Crystal	Symmetry	Case	Method	Direction-averaged hole mass mh (harmonic mean) [mₑ]
PbMgS₂	P3m1, #156	pressure: 8 GPa	r2SCAN	0.531
Ba₃Tl₂P₄	C2/c, #15	-	PBEsol	0.305